formula & system & theory & remark & ICOHP(H-Ge), mean for added H bonded to 1 Ge [eV] & ICOBI_avg (H–Ge) for added H with 1 H–Ge bonds \\
\hline
initially bare Si0.5Ge0.5(100), with buckled dimers (p(2×2)), after adsorbing 0.8 HF per nm² & 1.23 nm² cell & r²SCAN+rVV10 & from a provisional projection; one random arrangement of the alloy & -6.06 & 0.93 \\
initially unpassivated, dimerized germanium (100) in the buckled p(2×2) structure, after taking up 3.1 HCl per nm² by adsorption & 1.28 nm² cell & r²SCAN+rVV10 & from a provisional projection & -6.13 & 0.93 \\